Computed values

| Compound | Symmetry | Case | Theory | Remark | Result |
|---|---|---|---|---|---|
| zinc sulfide (ZnS) | F-43m, No. 216 | Lomer edge dislocation, Burgers vector 1/2⟨110⟩, line along ⟨110⟩, glide plane (001), lowest core structure found, dipole array with cores 19 Å apart | HSE06 on r²SCAN geometries | not checked against measurements; the crystal between the cell's cores is strongly sheared | dislocation line energy (core + elastic), average of the S and Zn cores 1.150 eV/Å |
| amorphous SiO2 with 4.1 OH per nm² | - | bis(cyclopentadienyl)dimethylhafnium adsorbed on a full inhibitor layer of trimethoxy(propyl)silane (bound by Si(nPr)(OMe)3 + H* → SiC5H13O2* + CH4O; 2.8 per nm²), 1.45 nm² cell, gas at 10 Pa | transition-state theory on r²SCAN+rVV10 | not checked against measurements; one patch of a glass that a learned potential made; the slab has a lower form; with estimated vibrations | log₁₀ of the equilibrium fractional surface coverage of the undissociated molecule at 250 °C, reactions excluded -9.1 |